Simulation summary

MgZrTi₂C in P4/mmm by r2SCAN → interband ε2 (3 eV) 14, interband ε2 (5 eV) 7.7